the gas-phase dissociative electron attachment e⁻ + MoCl(OEt) → Mo(OEt) + Cl⁻ was studied in r2SCAN-D4//ωB97X-D3(BJ) (remark: not checked against measurements), where its thermochemical onset at 0 K equals 0.75 eV.

Ce-doped antipolar orthorhombic Pbca ZrO2 with 6.25% of the cation sites occupied by Ce (in-plane lattice fixed to the polar phase's (111) plane at +3% biaxial strain, most stable orientation of this phase, one Zr30Ce2O64 special quasirandom structure) was studied in r2SCAN+rVV10, where its mean atomic charge of Ce from Bader analysis equals 2.42 e, its mean atomic charge of Zr from Bader analysis equals 2.69 e and its mean atomic charge of O from Bader analysis equals -1.34 e.

The (Si_Hf + H_i) complex in hafnium zirconium oxide (HfZrO4) (Pc) (+1 charge state, polar o-phase, Hf and Zr ordered on alternate (001) planes) was studied in r2SCAN (remark: such values missed their lab check, which had only other elements), where its Hf 4f initial-state CLS (binding-energy scale, perfect-crystal reference) of one atom at a distance of 3.3 Å from the defect centre equals 0.27 eV, its zirconium 3d initial-state core-level shift (CLS) in binding energy with respect to the pristine crystal, for the one atom with the lower value among 2 inequivalent types 3.4 Å from the center of the defect equals -0.18 eV, its initial-state Zr 3d core-level binding energy shift relative to the pristine crystal for an atom 3.4 Å from the defect center (higher value of 2 inequivalent site types at that distance) equals 0.24 eV, its Zr 3d initial-state CLS (binding-energy scale, perfect-crystal reference) of one atom at a distance of 4.1 Å from the defect centre equals 0.08 eV and its Zr 3d initial-state CLS (binding-energy scale, perfect-crystal reference) of one atom at a distance of 5.8 Å from the defect centre equals 0.29 eV.

A Si atom (in Cl5Si2; bonded to 2 Cl and Si, and to N of the surface) of the adsorbed product of the step N-H* + Si2Cl6 → N-Si(SiCl3)Cl2* + HCl (SiCl3 = trichlorosilyl) on β-Si3N4(0001) with 6.0 NH2 and 6.0 NH per nm² (coverage 0.67 per nm²) was studied in HSE06 ΔSCF on r2SCAN+rVV10 geometries (remark: its lab check passed, but had no case like this; the product may have lower forms), where its Si 2p3/2 XPS peak position on a binding-energy scale zeroed at the adsorbate-free surface's vacuum level and calibrated with one measured line equals 106.72 eV and its Si 2p3/2 binding energy shift relative to the substrate peak equals 2.05 eV.

oxygen interstitial near the interface between orthorhombic HfO2(100) and amorphous SiO2 (1.3 Å into the amorphous SiO2 from interface 1, bonded to 1 O + 1 Si at charge 0, bonded to 1 Hf + 1 Si at charge -2) was studied in r2SCAN (remark: one site in one model; shallow levels aren't counted), where its thermodynamically stable charge state at E_F = E_VBM of orthorhombic HfO2 equals 0.00 e and its q_stable at E_F = E_CBM of orthorhombic HfO2 equals -2 e.

Al_i in BN (F-43m) was studied in HSE06 (remark: a lower state may be missing; the guest may have taken a host atom's site; this method missed its lab check on levels), where its full width at half maximum of the emission band at room temperature for hole capture at charge 0 equals 0.84 eV.

an adlayer of SiCl on Si-terminated PtSi(011) (axes b < a < c) (surface cell area 1.58 nm²) was studied in rev-vdW-DF2 (remark: not checked against measurements; lies above a mixture of thinner and denser layers in rev-vdW-DF2), where its adlayer formation energy per adsorbate at 5.1 nm⁻², from SiH4(g), HCl(g) and H2(g) equals -1.32 eV.

Within a mean-field microkinetic model on optB88-vdW//rev-vdW-DF2 (worse than guessing on published processes), the thermal ALD process for Al3Ta with TaI5 as the first precursor and Al(C2H5)3 as the second reactant on Al-terminated Al3Ta(110) (doses: 10 Pa for 2 s then 100 Pa for 10 s, with 5 s purges) (remark: this model missed its lab check; growth from the precursor alone may be false; growth, off the film's composition; the co-reactant alone keeps depositing its own metal; the outcome rests on a by-product's vapour pressure, which is very unsure) is found to have a net number of Al atoms deposited per unit area per cycle at 200 °C of 36 atoms/nm² and a net number of Ta atoms deposited per unit area per cycle at 200 °C of 3.2 atoms/nm².